Calculated properties

r2SCAN+rVV10 run on borophosphosilicate glass with three B and two P to 14 Si (modelled as Si28B6P4O75), reaction P-O + H2S → P-SH + H-O of one molecule with one P-O bond, at one 1.57 Å bond picked as typical, with the attacked P bonded to 4 O, and the leaving O to 1 P and 1 Si at an angle of 123° to the bond (remark: the glass is a bond-switching model) finished: zero-point energy correction to the pre-reaction complex energy (relative to the free gas and the empty glass) = 0.06 eV, ZPE(TS) − ZPE(free gas) − ZPE(empty glass) = 0.00 eV, zero-point energy correction to the reaction energy (relative to the free gas and the empty glass) = 0.15 eV